[HSE06] Ca2CuZn3 (space group R-3m): K_0 = 48 GPa
[HSE06+D3(BJ)] Ta2Sn2S7Se (space group P3m1): theoretical band gap E_g = 0.0 eV
[LDA] ordered In0.5Ga0.5Se (space group R3m): hole conductivity effective mass (directional harmonic mean) = 0.118 m0
[GGA-PBEsol] K2NaSbO4 (space group I-4): formation energy per atom = -1.6 eV per atom
[r2SCAN+rVV10+SOC] PbSn2ZnSe3S (space group Cm): formation energy per atom = -0.5 eV per atom
[r²SCAN] Mg3Pt4Zn (space group I4/mmm): electronic density of states near the Fermi level (within about 0.2 eV) = 0.215 states/eV per atom
[HSE06] Ga2AlPAs2 (space group Imm2): theoretical band gap E_g = 2.0 eV
[r²SCAN] MnAg2AuS4 (space group I-42m), biaxially strained by +1% in the (001) plane, cell otherwise fixed (remark: without LO-TO splitting): maximum zone-center phonon frequency (no LO-TO splitting) = 345 cm⁻¹
[GGA-PBEsol] Mo5Al (space group P2/m): electronic density of states near the Fermi level (within about 0.4 eV) = 0.846 states/eV per atom
[HSE06] rock-salt GaN (space group Fm-3m), +4.5% biaxial strain in the (110) plane, other dimensions held: lowest optical phonon frequency at Γ (imaginary shown as negative) = -150.3 cm⁻¹
[LDA] Mg5SSeTe3 (space group R3m), +1.6% uniaxial strain along [0001], other dimensions held: strain energy per atom = 1.749 meV atom⁻¹, stress along the uniaxial loading direction (positive for tension) = 1.216 GPa
[MS1] FePtNi (space group I4mm): electronic density of states near the Fermi level (within about 0.2 eV) = 0.605 states/eV per atom, mean Fermi speed = 5.157 10⁵ m/s, spin polarization ratio near the Fermi energy = -41.90 %, largest local magnetic moment (spin contribution) = 3.053 μB
[PET-OMat-S (machine-learned potential)] BaSrLa2Zn4Si4 (space group C2/m): shear modulus (VRH average) = 42.49 GPa, Hill-averaged Young's modulus = 102.5 GPa, highest Γ-point phonon frequency of the simulation cell = 300.9 cm⁻¹, energy relative to the composition-weighted average of BaLaZn2Si2 and SrLaZn2Si2 in their P-3m1 forms = 4.909 meV atom⁻¹, ν (Hill average) = 0.206, v_L (polycrystal) = 4.786 km s⁻¹
[GGA-PBEsol] AlPTe3Se (space group P1): shear modulus (VRH average) = 12.28 GPa, Hill-averaged Young's modulus = 30.93 GPa, ν (Hill average) = 0.260, v_L (polycrystal) = 2.792 km s⁻¹, polycrystalline transverse sound velocity = 1.591 km s⁻¹, θ_D^el = 170.1 K
[MACE-MPA-0 (machine-learned potential)] Ca2Ti2SnO8 (space group C2/m): formation energy per atom = -2.9 eV per atom
[vdW-DF-C09] HfMoNiSi2 (space group I-4m2): V/N = 15 Å3/atom
[PET-MAD-S 1.6 (machine-learned potential)] Na2Li2SrP2 (space group R-3m): lowest optical phonon frequency at Γ (imaginary shown as negative) = 104.8 cm⁻¹, directionally averaged lattice thermal conductivity κ_L at 300 K = 2.469 W/(m·K), in-plane (⊥ c) lattice thermal conductivity at 300 K = 2.741 W/(m·K), phonon thermal conductivity along the c-axis at 300 K = 1.925 W/(m·K), direction-averaged lattice contribution to the thermal conductivity at 300 K with every element isotopically pure = 2.474 W/(m·K)
[rev-vdW-DF2] ZrAuGe2 (space group P4/nmm): V/N = 19 Å3/atom
[MACE-MPA-0 (machine-learned potential)] LaAuZn2 (space group R3m): elastic stiffness coefficient c44 = 23.82 GPa, ν (Hill average) = 0.340, v_L (polycrystal) = 3.115 km s⁻¹, polycrystalline transverse sound velocity = 1.534 km s⁻¹, θ_D^el = 182.6 K
[GGA-PBEsol] TiNbNi2Zn2 (space group P-3m1): elastic stiffness coefficient c33 = 318.9 GPa, elastic stiffness coefficient c44 = 55.57 GPa, ν (Hill average) = 0.302, v_L (polycrystal) = 5.809 km s⁻¹, polycrystalline transverse sound velocity = 3.094 km s⁻¹, θ_D^el = 436.2 K
[HISS] NbW2Mo9 (space group Immm), -1.5% biaxial strain in the (010) plane: theoretical band gap E_g = 0.0 eV
[r²SCAN] Mg2AgAlSe4 (space group I-42m): V/N = 25 Å3/atom
[r²SCAN] In7P2As3Sb2 (space group R3m), uniaxially strained by -2.25% along [1-100]: a-axis lattice constant = 4.306 Å, c-axis length = 75.38 Å, crystal density = 5.407 g/cm³, nearest-neighbor distance averaged over all atoms = 2.628 Å, d_min(P–first shell) = 2.564 Å, longest P–neighbour distance in the first coordination sphere = 2.630 Å
[HSE06] NbRuSi (space group I4mm) (remark: doubtful: it includes the strain energy of another functional's geometry): formation energy per atom = -0.7 eV per atom